Simulation summary

hexagonal LiAlPI [P63mc] / PBEsol / cell length a 4.251 Å / unit cell dimension c 13.18 Å / mass density 3.088 g/cm3 / nearest-neighbor distance averaged over all atoms 2.422 Å / minimum first-shell distance around Li 2.459 Å / maximum distance from Li to its first-shell neighbors 2.459 Å
indium monoselenide, two-dimensional (2D) nanosheet / r2SCAN / ionization potential (IP) 5.66 eV
hexagonal Na2VCS [P-6m2] / r2SCAN / total magnetic moment per atom 0.31 Bohr magnetons per atom
FeNiB [Amm2] / MACE-MPA-0 (machine-learned potential) / volume per atom 9.0 Å^3/atom
orthorhombic hafnium niobium carbide (HfNbC2) [Pmmn] / r2SCAN / mean density of states in a window of roughly ±0.4 eV centred on E_F 0.280 states/eV per atom
monoclinic Zr7C3N4 [C2/m] / MACE-MPA-0 (machine-learned potential) (remark: without LO-TO splitting) / highest Γ-point phonon frequency 570 cm-1
orthorhombic barium scandium tantalum oxide (Ba2ScTaO6) [Pmm2] / LAK (remark: doubtful) / direction-averaged hole mass m_h (harmonic mean) 1.698 m_0
Hf4C3N [R-3m], +2.4% biaxial strain in the (11-20) plane / PBEsol / mean density of states in a window of roughly ±0.2 eV centred on E_F 0.161 states/eV per atom / mean in-plane stress (negative in compression) 12.85 GPa
trigonal TiSi3O8 [P3m1], +4.5% biaxial strain parallel to (10-10) / r2SCAN / direction-averaged hole mass m_h (harmonic mean) 1.420 m_0 / mean in-plane stress (negative in compression) 8.894 GPa
orthorhombic Hg2MgSTe2 [Imm2] / mBJ / calculated direct gap E_g,dir 0.718 eV
2H-SnS2 [P-3m1], +1% biaxial strain in the (0001) plane / PBE+D3(BJ) / strain along the (0001) plane normal -0.947 %
orthorhombic barium aluminum hafnium oxide (BaAl2HfO6) [Imm2] / MACE-MPA-0+D3(BJ) (machine-learned potential) / lowest q = 0 optical phonon frequency ν_opt (minus sign if imaginary) -185.3 cm-1